We ran r2SCAN on calcium vanadium manganese phosphide (CaVMnP2) (I-4m2, No. 119) (remark: doubtful) and found that its aggregate compressional wave velocity VP is 4.991 km s⁻¹, its aggregate shear-wave velocity VS is 2.728 km s⁻¹ and its ΘD (elastic) is 347.7 K. When the La-In-Ga compound La3In2Ga (P-3m1, No. 164) (-0.8% biaxial strain in the (11-20) plane) is calculated with r2SCAN, the cell volume per atom is 29.3 A^3/atom. We ran AK13 on Mg3HgSe2Te2 (R3m, No. 160) and found that its hole effective mass (harmonic mean over directions) is 0.410 m₀. When Xe (Fm-3m, No. 225) (at 8 GPa) is calculated with PBEsol+D3, the cell volume per atom is 35.3 A^3/atom. When the Mg-Ta-Ru-Cu compound MgTaRuCu (P4/nmm, No. 129) is calculated with PBEsol, the DOS within ~0.4 eV of EF is 0.577 states/eV per atom and the ΔE vs. F-43m order is -104.3 meV per atom. Measurements on unstrained UPt2Sn (ZrPt2Al type, P63/mmc) find a band gap of 0 eV (a metal, no gap). We ran PBEsol on the U-Pt-Sn compound UPt2Sn (P63/mmc, No. 194) (+1.6% biaxial strain in the (0001) plane) and found that its calculated energy gap is 0.00 eV. When POF (P21, No. 4) (+3.6% uniaxial strain along [001], other dimensions held) is calculated with SG4, the calculated minimum vertical band gap is 4.268 eV. When the Sr-Mg-Ag compound SrMgAg5 (I-4m2, No. 119) (-0.5% biaxial strain in the (001) plane) is calculated with r2SCAN, the calculated energy gap is 0.00 eV.